At the r2SCAN meta-GGA level, Li₂PdP₂O₇ in Imma shows an average Bader charge of Li of 0.91 e, an average Bader charge of Pd of 0.95 e, an average Bader charge of P of 3.87 e and an average Bader charge of O of -1.50 e.

At the r2SCAN meta-GGA level, Eu₂Pt₂In in C2/c shows an average Bader charge of Eu of 1.31 e, an average Bader charge of Pt of -1.30 e and an average Bader charge of In of -0.02 e.

According to r2SCAN+U, Cs₂UI₄Cl₂ in C2/m has an average Bader charge of Cs of 0.86 e, an average Bader charge of U of 2.19 e, an average Bader charge of I of -0.64 e and an average Bader charge of Cl of -0.67 e.

According to r2SCAN meta-GGA, Ac(OH)S in P3m1 has an average Bader charge of Ac of 2.21 e, an average Bader charge of O of -1.36 e, an average Bader charge of H of 0.56 e and an average Bader charge of S of -1.41 e.

At the r2SCAN meta-GGA level, Hf4C2BiAs in P-6m2 shows an average Bader charge of Hf of 1.74 e, an average Bader charge of C of -2.27 e, an average Bader charge of Bi of -0.93 e and an average Bader charge of As of -1.47 e.

According to r2SCAN meta-GGA, V₄W in R3̄m has an average Bader charge of V of 0.37 e and an average Bader charge of W of -1.48 e.

At the r2SCAN meta-GGA level, Ba₂UO₅ in C2/c shows an average Bader charge of Ba of 1.59 e, an average Bader charge of U of 2.95 e and an average Bader charge of O of -1.23 e.

According to r2SCAN meta-GGA, EuOsRhSi₂ in I4̄m2 has an average Bader charge of Eu of 1.43 e, an average Bader charge of Os of -1.52 e, an average Bader charge of Rh of -0.96 e and an average Bader charge of Si of 0.53 e.

At the r2SCAN+rVV10 level, GaGeSe₃ in P3̄1m shows an average Bader charge of Ga of 1.09 e, an average Bader charge of Ge of 0.74 e and an average Bader charge of Se of -0.61 e.

According to r2SCAN+U+rVV10, molybdenum trichloride in P3̄1c has an average Bader charge of Mo of 1.74 e and an average Bader charge of Cl of -0.58 e.

At the r2SCAN+rVV10 level, Tl₂MgHgCl₆ in P2₁/c shows an average Bader charge of Tl of 0.78 e, an average Bader charge of Mg of 1.74 e, an average Bader charge of Hg of 0.99 e and an average Bader charge of Cl of -0.71 e.

At the r2SCAN+rVV10 level, Na2PbCeSe4 in P2/m shows an average Bader charge of Na of 0.86 e, an average Bader charge of Pb of 0.95 e, an average Bader charge of Ce of 1.85 e and an average Bader charge of Se of -1.13 e.